Calculations on an unsupported (112) nanosheet comprising 8 cationic layers of t-HfO2 (P42/nmc) (indexed on a 3.6 × 3.6 × 5.2 Å cell, with 3 HCl taken up on each face per 36 Å² cell) with LDA on r2SCAN+rVV10 geometries (remark: not checked against measurements; it may have no barrier to the lower form; only metastable) yield an E_surf (mean of both faces, relative to the crystal and free HCl at 0 K) of -0.63 J m-2 and a relative energy (references: bulk monoclinic P21/c and free HCl, 0 K) of -63.0 meV per cation.
With LDA on r2SCAN+rVV10 geometries, we obtain for a substrate-free ZrO2 film 6 cation layers thick, cut parallel to the (010) plane of the antipolar Pbca crystal (indexed on a 10.1 × 5.3 × 5.1 Å cell, bare) (remark: not checked against measurements; it may have no barrier to the lower form; only metastable) an E_surf (mean of both faces) of 1.80 J m-2, an E − E(bulk monoclinic P21/c) of 505.4 meV per cation and a size of the vacuum-level shift from one face to the other of 0.00 eV.
Calculations on the (1 1 3) surface plane of TiN (titanium(III) nitride) (Fm-3m) (unreconstructed, vicinal to Ti-ended (111), second lowest-energy edge termination in PBEsol at midway chemical potentials, whose least coordinated atom is Ti with 3 neighbours, with 0.33 more N atoms per period than the crystal and its terraces would have) with r2SCAN+rVV10 on rescaled PBEsol geometries (remark: not checked against measurements; run without spin, though a magnetic state lies lower) yield an E_surf (chemical potentials midway between the pure elements' limits) of 3.31 J m-2.
Calculations on a free-standing (11-20) film of 9 cation layers cut from hexagonal (P-3m1) La2O3 (indexed on a 3.9 × 3.9 × 6.1 Å cell, bare) with r2SCAN+rVV10 (remark: not checked against measurements) yield an E_surf (mean of both faces) of 1.32 J m-2, a ΔE vs. bulk hexagonal (P-3m1) of 377.3 meV per cation and a size of the vacuum-level shift from one face to the other of 0.00 eV.
Calculations on a (110)-cut slab of alpha-PbO2-type TiO2 (Pbcn) with 4 cationic layers and vacuum on both sides (indexed on a 4.5 × 5.5 × 4.9 Å cell, with 2 HF taken up on each face per 35 Å² cell) with r2SCAN on r2SCAN+rVV10 geometries (remark: not checked against measurements) yield an E_surf (mean of both faces, relative to the crystal and free HF at 0 K) of -0.53 J m-2 and an adsorption energy per HF relative to the bare film (negative if favorable) of -1.842 eV.
With r2SCAN+rVV10, we obtain for a β-Ga2O3 film (C2/m phase, (010) orientation, free-standing, 12 cation layers) (indexed on a 12.2 × 3.0 × 5.8 Å cell, bare) (remark: not checked against measurements) an E_surf (mean of both faces) of 1.78 J m-2, an energy above bulk β (C2/m) of 320.1 meV per cation and a size of the vacuum-level shift from one face to the other of 0.00 eV.
With r2SCAN on r2SCAN+rVV10 geometries, we obtain for a polar o-phase (Pca21) Hf0.5Zr0.5O2 (110) film with 4 layers of metal ions and vacuum on both sides (polar axis c, Hf and Zr in alternate planes, bare) (remark: not checked against measurements; it may have no barrier to the lower form; only metastable) an E_surf (mean of both faces) of 1.65 J m-2, an E − E(bulk monoclinic P21/c) of 1000.2 meV per cation and a size of the vacuum-level shift from one face to the other of 0.00 eV.
With LDA on r2SCAN+rVV10 geometries, we obtain for a P42/mnm bct ZnO (100) film, free-standing, 6 cation layers (indexed on a 5.5 × 5.5 × 3.3 Å cell, 2×1 cell, with 4 H2O taken up on each face per 36 Å² cell) (remark: the same calculation in r2SCAN+rVV10 missed its lab check) an E_surf (mean of both faces, relative to the crystal and free H2O at 0 K) of -1.53 J m-2 and an adsorption energy per H2O relative to the bare film (negative if favorable) of -1.288 eV.